* pristine CoSi2(111) terminated by a complete Si–Co–Si triple layer, F atom (bonded to Si of the surface) of reacted CF3 (split into CF2 (on Co and Si) and F (on Si)), surface coverage 0.91 nm⁻²: r²SCAN+rVV10 (remark: other products may be lower) bond length F-Si (to the surface) 1.60 Å, height above the adsorbate-free surface's top heavy atom 1.5 Å
* bare (001) surface of C54-TiSi2, F atom (bonded to Si, and to Ti of the surface; one of 2 alike) of intact adsorbed SiF4, surface coverage 0.64 nm⁻²: r²SCAN+rVV10 (remark: the thin slab distorts; the surface is metastable, as it has a lower form; a bond of the surface opens) bond length F-Si 1.82 Å, bond length F-Ti (to the surface) 2.02 Å, height above the adsorbate-free surface's top heavy atom 1.9 Å
* amorphous SiO2 with 2.1 OSiMe3 and 2.1 OH per nm², F atom (bonded to Si of the surface) of reacted MoF6 (split into CH3F5Mo (with CH3 from the slab, with no bond to the surface) and F (on Si)), surface coverage 0.69 nm⁻²: r²SCAN+rVV10 (remark: one small patch, and a learned potential made the glass; the surface is metastable, as it has a lower form; other products may be lower) bond length F-Si (to the surface) 1.63 Å, height above the adsorbate-free surface's top heavy atom -0.5 Å
* 4H-silicon carbide, P_C–F_C pair, polytype 4H, defect charge 0, local symmetry C1: DFT-r2SCAN (remark: the structure may be metastable in r2SCAN) bond length F-Si (at the defect) 1.597 Å, net spin moment 0 μB
* c-silicon, F_i–Al_Si pair, C1-symmetric defect with net charge 0: RPBE at r²SCAN's lattice bond length F-Si (at the defect, 64-site cell, one k-point) 1.719 Å, bond length Al-F (at the defect, 64-site cell, one k-point) 1.822 Å
* amorphous InGaZnO4 with 6.9 OH groups/nm², F atom (bonded to Si, and to In of the surface) of intact adsorbed SiF4, surface coverage 0.86 nm⁻²: r²SCAN+rVV10 (remark: one small patch, and a learned potential made the glass; the surface is metastable, as it has a lower form; a bond of the surface opens) bond length F-Si 1.82 Å, bond length F-In (to the surface) 2.22 Å, height above the adsorbate-free surface's top heavy atom -0.1 Å
* amorphous Al2O3 with 7.2 OH per nm², F atom (bonded to Si, and to Al of the surface) of intact adsorbed SiMe3F, coverage 0.90 per nm²: r²SCAN+rVV10 (remark: one small patch, and a learned potential made the glass; the surface is metastable, as it has a lower form) bond length F-Si 1.67 Å, bond length F-Al (to the surface) 1.98 Å, height above the adsorbate-free surface's top heavy atom -0.1 Å
* bare monoclinic ZrO2(-111), F atom (in F3Si; bonded to Si; one of 2 alike) of reacted SiF4 (split into F3Si (on O and Zr) and F (on Zr)), coverage 0.75 per nm²: r²SCAN+rVV10 (remark: other products may be lower) bond length F-Si 1.56 Å, height above the adsorbate-free surface's top heavy atom 2.5 Å